Simulation summary

compound  symmetry  system  theory  remark  surface energy γ [J/m²]
Hf<sub>2</sub>GeC (0001) surface  P6<sub>3</sub>/mmc  -  DFT-r2SCAN  -  2.30
Ca<sub>2</sub>Sb<sub>2</sub>O<sub>7</sub> (311) surface  Fd-3m  -  r²SCAN+rVV10  may be polar  1.96
PdZnIn (100) surface  Pnma  -  DFT-r2SCAN  -  1.08
Pb2Bi2Te5  P-3m1  (0001) surface  vdW-DF3-opt2  -  0.20
La<sub>5</sub>Ge<sub>3</sub>N (100) surface  Pnma  -  r²SCAN+rVV10  -  1.13
MnSc<sub>2</sub>O<sub>4</sub> (311) surface  Fd-3m  -  DFT-r2SCAN  -  1.50
HfZr<sub>5</sub>Si<sub>4</sub> (210) surface  P4/m  -  DFT-r2SCAN  -  2.28
CsNd<sub>2</sub>Ag<sub>3</sub>Te<sub>5</sub> (130) surface  Cmcm  -  r²SCAN+rVV10  -  0.41